Computed values

AlH(Me-amd)* decomposition to AlH* and Me-amd* over Al/Rh-terminated RhAl(110), Me-amd: N,N'-dimethylacetamidinate
functional: rev-vdW-DF2
remark: a much lower path may exist; DFT didn't follow the whole path
breaking Al-N bond distance at the TS: 2.32 Å
absolute value of the transition-state imaginary frequency, frozen slab: 91 cm⁻¹
net adsorbate charge at the transition state from Bader analysis: -0.14 e
change in forward activation energy on including zero-point energy: 0.00 eV

reaction Al(iPr-amd)* → Al* + iPr-amd* on Al/Ni-terminated NiAl(110), iPr-amd: N,N'-diisopropylacetamidinate
functional: rev-vdW-DF2
breaking Al-N bond distance at the TS: 3.40 Å
absolute value of the transition-state imaginary frequency, frozen slab: 48 cm⁻¹
net adsorbate charge at the transition state from Bader analysis: -0.13 e
change in forward activation energy on including zero-point energy: -0.04 eV

N(CH3)2 ligand loss from Al(N(CH3)2)I* to give AlI* and N(CH3)2* on the Al-terminated (110) surface of Al3Ti
functional: rev-vdW-DF2
breaking Al-N bond distance at the TS: 3.08 Å
absolute value of the transition-state imaginary frequency, frozen slab: 135 cm⁻¹
net adsorbate charge at the transition state from Bader analysis: -1.00 e
change in forward activation energy on including zero-point energy: -0.04 eV

reaction Al(N(CH3)2)(iPr-amd)* → Al(N(CH3)2)* + iPr-amd* on Al/Co-terminated CoAl(110), iPr-amd: N,N'-diisopropylacetamidinate
functional: rev-vdW-DF2
remark: the program warned about an electronic state
breaking Al-N bond distance at the TS: 2.61 Å
absolute value of the transition-state imaginary frequency, frozen slab: 120 cm⁻¹
net adsorbate charge at the transition state from Bader analysis: 0.14 e
change in forward activation energy on including zero-point energy: -0.08 eV